Computed values

[HSE06 on r²SCAN+rVV10 geometries] Sb-doped wurtzite GaN with Sb on 25% of cation sites, zero stress, single Ga36Sb12N48 SQS, lowest-energy unconstrained switching path found, 48 f.u. reversed (remark: the saddle is unconfirmed): calculated E_g (at the transition state) = 1.18 eV
[LDA] monoclinic (P21/c) Hf0.5Zr0.5O2 with Gd on 6.25% of the cation sites and compensating vacancies on 1.56% of the O sites, clamped to the polar phase's (001) plane at +1% biaxial strain, in its own lowest orientation, one quasi-random Hf15Zr15Gd2O63 cell (remark: not checked against measurements; 4f levels left out): calculated E_g (counting any defect levels) = 3.73 eV
[HSE06 on r²SCAN+rVV10 geometries] rutile-structured TiO2 with Ti-site co-substitution of 2 Mg and 4 Ta per 12-f.u. supercell, lowest arrangement found, stress-free, space group Cmmm (remark: not checked against measurements): calculated E_g = 3.78 eV
[r2SCAN] wurtzite Al0.75Sc0.25N with Hf on 4.17% of the cation sites and C on 4.17% of the anion sites, stress-free, one quasi-random Al34Sc12Hf2C2N46 cell (remark: the same calculation in HSE06 missed its lab check): calculated E_g (counting any defect levels) = 3.11 eV
[HSE06 on r²SCAN+rVV10 geometries] polar orthorhombic (Pca21) ZrO2 with Sn on 3.12% of the cation sites and uncompensated vacancies on 3.12% of the O sites, stress-free, one quasi-random Zr31SnO62 cell, uniform polarization reversal with oxygen crossing the cation planes, through Pbcm: calculated E_g (at the transition state) = 2.26 eV
[HSE06 on r²SCAN+rVV10 geometries] P42/nmc tetragonal Hf0.5Zr0.5O2, Al on 6.25% of cation sites, compensating O vacancies on 1.56% of O sites, epitaxially strained to the (111) plane of the polar phase at -2% biaxial strain, in its own lowest-energy orientation, single Hf15Zr15Al2O63 SQS (remark: not checked against measurements; the tetragonal cell is distorted, and is tetragonal only on average): calculated E_g (counting any defect levels) = 5.64 eV
[HSE06 on r²SCAN+rVV10 geometries] Ca-doped Pbcn HfO2 (3.12 cat.% Ca) with compensating O vacancies on 1.56% of O sites, epitaxially strained to the (111) plane of the polar phase at +3% biaxial strain, in its own lowest-energy orientation, single Hf31CaO63 SQS (remark: not checked against measurements): calculated E_g (counting any defect levels) = 5.45 eV
[HSE06 on r²SCAN+rVV10 geometries] bulk P4mm KNbO3, no applied stress (remark: not checked against measurements): calculated E_g = 2.91 eV
[HSE06 on r²SCAN+rVV10 geometries] 4-layer MoSe2 with AbA BcB AbA BaB stacking, stacking listed bottom to top, anions in uppercase (remark: not checked against measurements): calculated E_g = 1.54 eV
[PBEsol] polar Pca2₁ Hf0.5Zr0.5O2 with cation-site fractions of 6.25% La and 6.25% P, zero pressure, one Hf14Zr14La2P2O64 SQS (remark: not checked against measurements; the polar phase is strongly distorted; a more distorted form of the stress-free polar phase is lower): calculated E_g (counting any defect levels) = 3.65 eV
[HSE06 on r²SCAN+rVV10 geometries] polar orthorhombic (Pca21) ZrO2, (111) orientation, 0% biaxial strain, uniform P reversal, SA pathway (O across the cation planes) via Pbcm: calculated E_g (at the transition state) = 5.53 eV
[HSE06 on r²SCAN+rVV10 geometries] monoclinic (P21/c) HfO2 with Gd on 6.25% of the cation sites, Si on 3.12% of the cation sites and compensating vacancies on 1.56% of the O sites, stress-free, one quasi-random Hf29Gd2SiO63 cell (remark: not checked against measurements; 4f levels left out): calculated E_g (counting any defect levels) = 5.59 eV
[HSE06 on r²SCAN+rVV10 geometries] polar Pca2₁ Hf0.5Zr0.5O2 with cation-site fractions of 6.25% Y and 6.25% Ta, σ = 0, Hf14Zr14Y2Ta2O64 SQS (one configuration), homogeneous P reversal through Pbcm, O anions traversing the metal planes: calculated E_g (at the transition state) = 5.24 eV
[DD-PBE0 on r²SCAN+rVV10 geometries] rutile TiO2 with 1 Ti replaced by Sb and 1 O by N in a supercell of 8 formula units, energetically preferred among the configurations studied, mechanically free, space group No. 44 (Imm2) (remark: not checked against measurements): calculated E_g = 2.82 eV
[LDA] Al-doped rutile TiO2 with 2 Al replacing Ti and 1 O vacancy per 16 formula units, lowest arrangement found, (001) film at 0% biaxial strain, space group Fmm2 (remark: not checked against measurements): calculated E_g = 1.93 eV
[HSE06 on r²SCAN+rVV10 geometries] In-doped wurtzite Ga0.75Sc0.25N with In on 8.33% of cation sites, zero stress, single Ga32Sc12In4N48 SQS, lowest-energy unconstrained switching path found, 48 f.u. reversed: calculated E_g (at the transition state) = 3.11 eV
[HSE06 on r²SCAN+rVV10 geometries] Ge-doped monoclinic ZrO2 (P21/c, 12.5% of cation sites) with the dopants successively filling adjacent cation planes perpendicular to the a axis of the polar phase, no applied stress or strain, modeled with a Zr28Ge4O64 cell (remark: not checked against measurements): calculated E_g (counting any defect levels) = 4.72 eV
[LDA] O-deficient, Ni-doped monoclinic ZrO2 (P21/c), 3.12% of cation sites holding Ni and 1.56% of O sites empty for charge neutrality, zero pressure, one Zr31NiO63 SQS (remark: not checked against measurements): calculated E_g (counting any defect levels) = 0.71 eV
[DD-PBE0 on r²SCAN+rVV10 geometries] Al-doped rutile TiO2 with 2 Al replacing Ti and 1 O vacancy per 8 formula units, energetically preferred among sampled configurations, (001) thin film coherent with RuO2, Cm structure (remark: not checked against measurements): calculated E_g = 3.80 eV
[HSE06 on r²SCAN+rVV10 geometries] layered hexagonal phase of GaN with a scandium cation fraction of 33.3%, constrained to stay flat, on a wurtzite-phase (0001) template at 0% epitaxial strain, single quasirandom Ga32Sc16N48 supercell (remark: this method missed its lab check): calculated E_g (counting any defect levels) = 3.25 eV
[HSE06 on r²SCAN+rVV10 geometries] monoclinic P21/c phase of HfO2 with 3.12% of the O atoms removed for charge compensation and 6.25% of the cations replaced by Sr, layer by layer, in adjacent cation planes normal to the b axis of the ferroelectric phase, no applied stress or strain, modeled with a Hf30Sr2O62 cell (remark: not checked against measurements): calculated E_g (counting any defect levels) = 5.77 eV
[HSE06 on r²SCAN+rVV10 geometries] layered hexagonal (held flat) AlN with La on 8.33% of the cation sites, clamped to the wurtzite phase's (0001) plane at +1% biaxial strain, one quasi-random Al44La4N48 cell (remark: this method missed its lab check): calculated E_g (counting any defect levels) = 3.59 eV
[r2SCAN] O-deficient, Ni-doped monoclinic HfO2 (P21/c), 9.38% of cation sites holding Ni and 4.69% of O sites empty for charge neutrality, zero pressure, one Hf29Ni3O61 SQS (remark: not checked against measurements): calculated E_g (counting any defect levels) = 2.20 eV
[r2SCAN] rocksalt-structured Al0.83Sc0.17N with substitutional Y at a cation fraction of 2.08%, zero pressure, one Al39Sc8YN48 SQS (remark: the same calculation in HSE06 missed its lab check): calculated E_g (counting any defect levels) = 2.29 eV